DFT results

Calculations on the band of the Hf-N stretch of N bonded to two C and Hf (mixed with the rock of CH3 bonded to C; one mode per cell) at the reacting site before the step O-Hf(NEtMe)(OH)2* + H2O → O-Hf(OH)3* + HNEtMe (earlier: Hf(NEtMe)4 binds at O-H and loses NEtMe as HNEtMe, then H2O replaces the grafted group's NEtMe with OH, releasing HNEtMe (twice)) on SiO2(101) (α-cristobalite, 4.9 single silanols/nm²) (cell area 1.6 nm²) with DFT-PBEsol yield an average length of the stretching bonds of 2.009 Å.